DFT results

Compound, Symmetry, Case, Theory, Remark, Result
β-Si3N4, P63/m, "As on N's site, on the N site with 3 Si neighbours at a mean 1.73 Å, net spin 0 μB at charge +2 and 1 μB at charge +1", r2SCAN + one-dimensional multiphonon theory with HSE06 coupling, "one charge is never the lowest (negative U); depends on where the coupling is taken; such values missed their lab check badly, and real capture can be far faster", σ_p(T = 300 K) for direct multiphonon capture of a hole at a defect of charge +1 5.5e-18 cm²
dimer-reconstructed Si(100)-(2×1) surface with each dimer atom capped by one Cl, -, "etch step (*Si)SiCl3 + *Si-Cl → *Si-*Si + SiCl4(g), where the two that stay were already bonded before the step (SiCl4 leaving, with a neighbour's Cl; once the site has reacted with 2 HCl), 1.18 nm² slab cell", transition-state theory on HSE06-D3(BJ)//r2SCAN+rVV10 with a CCSD(T) cluster correction, r2SCAN+rVV10 missed its lab check on barriers; includes the strain of a crowded layer, log10 k for crossing the barrier at 25 °C (k in s⁻¹) -14.7; log10 k for crossing the barrier at 250 °C (k in s⁻¹) -2.5; log10 k for crossing the barrier at 600 °C (k in s⁻¹) 3.9
OH-terminated amorphous HfO₂ (6.7 OH nm⁻²), -, "reaction Hf(NMe2)4 → HfC8H24N4(H)* (in which the surface's O-H bond parts, with what it took from the surface in brackets; Hf(NMe2)4 = tetrakis(dimethylamido)hafnium) at a full inhibitor layer of ethanol (bound by EtOH + OH* → C2H5O* + H2O; 5.9 per nm²), surface cell area 1.19 nm², p = 10 Pa", transition-state theory on r2SCAN+rVV10, "not checked against measurements; a product has no bond to the surface, and might desorb; one patch of a glass that a learned potential made; the product can fall back, so it assumes a further step that takes 1 s; with estimated vibrations", "log10 of the net rate per site in s⁻¹ at 150 °C, for this reaction in the absence of competing ones -32.9; log10 of the net rate per site in s⁻¹ at 250 °C, for this reaction in the absence of competing ones -30.6; log10 of the net rate per site in s⁻¹ at 350 °C, for this reaction in the absence of competing ones -29.0"
the reaction RuH2(PF3)2* → RuH2(PF3)* + PF3* on Ru(0001), -, -, optB88-vdW//rev-vdW-DF2, this method puts whole depositions too far uphill; a ligand is bound by another atom than usual, ΔE of reaction with adsorbates at infinite separation 0.05 eV
a Si dangling bond (backed by three O) near the interface of SiO2 on Si0.75Ge0.25(001) strained to Si, -, "3.6 Å into the amorphous SiO2 from interface 2, total charge 0, reaction: Si-H + HF → Si-F + H2", r2SCAN+rVV10 + transition-state theory with a kT/h prefactor, one path at one site in one model; the products have a lower arrangement; not checked against measurements, "log10(k_reverse [s⁻¹]) at 125 °C, incl. ZPE -20.1; log10(k_reverse [s⁻¹]) at 400 °C, incl. ZPE -6.4"
Cu at the Σ5 (001) twist grain boundary in fcc Ir, -, A = 0.74 nm² per solute, RPBE, only its sign in r2SCAN was checked against measurements, "solute-induced change in the work of separation per solute atom in the Rice-Wang model, lowest-energy site on either fracture surface (negative = embrittling) -0.51 eV"
"ZnMe2 adsorbed on TiN(111), with a full layer of NH in the places of the next N", -, 1.08 intact molecules per nm², r2SCAN+rVV10, an idealized termination, deformation energy of the substrate 0.02 eV; energy cost of distorting the adsorbate from its free geometry to its adsorbed geometry 0.02 eV; interaction energy between the deformed adsorbate and the deformed surface -0.47 eV; nonlocal dispersion component of E_ads -0.28 eV
"breaking of the Y-O bond in a cluster model of Y₂O₃, YCl₂(H₂O)-OY(OH)₂(H₂O), on reaction with HCl in the aqueous phase", -, "3 more waters included explicitly, 1 mol dm⁻³ etchant with its components already associated, metal first takes up the new ligand", ωB97M-V/SMD//B3LYP-D4, "this method missed its lab check; includes the metal's uptake of water; the metal may hold too few waters; forms with a further bridge, which can be much lower, were left out", "G(reactant complex) − G(separated reactants) at 25 °C -148.8 kJ/mol; ΔG‡(TS1) vs. separated reactants (Y–Cl formation, 25 °C) -130.7 kJ/mol; relative free energy ΔG of IM1 at 25 °C (bond still intact, new ligand other than water at the metal centre, separated reactants taken as zero) -158.3 kJ/mol; G(TS2, 2 H transfers) − G(separated reactants) at 25 °C -95.3 kJ/mol; ΔG of the second intermediate vs. separated reactants (bond intact, new ligand other than H2O on the metal, 25 °C) -96.2 kJ/mol; TS3 free energy vs. free reactants (Y-O bond rupture, 25 °C) -86.6 kJ/mol"
gaseous BF3(SMe2), -, name: (dimethyl sulfide)trifluoroboron, CCSD(T)//ωB97X-D3(BJ), not checked against measurements, IP_vert 10.64 eV; adiabatic ionization energy (AIE) with the cation as a loose complex of fragments 8.86 eV; adiabatic EA (anion relaxes to weakly associated fragments) 0.40 eV; negative-ion vertical detachment energy (ion made up of loosely held fragments) 4.10 eV
"aqueous Si(OH)₂F-CH₂SiH₃ + HF₂⁻ reaction (Si-C bond broken, SiC or SiCO cluster model)", -, "3 extra explicit H2O, [etchant] = 1 M, associative alternative to the lowest pathway found", ωB97M-V/C-PCM//B3LYP-D4, this method missed its lab check, Δ‡G at 25 °C (greatest increase from the reactants or any preceding local minimum) 146.0 kJ/mol
gas-phase dissociation AsMe → As + CH3, -, -, CCSD(T)//ωB97X-D3(BJ), not checked against measurements, bond dissociation energy (BDE) at 0 K 2.25 eV
OH-terminated α-cristobalite SiO₂(101) with 4.9 single Si-OH groups per nm², -, "band of the O-H stretch of weakly hydrogen-bonded OH bonded to Si (the lower in wavenumber of 2 such; one mode per cell) at the reacting site after the step O-H* + MoOCl4 → O-MoOCl3* + HCl, 1.6 nm² per periodic cell", rev-vdW-DF2, the product may have lower forms, bond length averaged over the stretching bonds 0.979 Å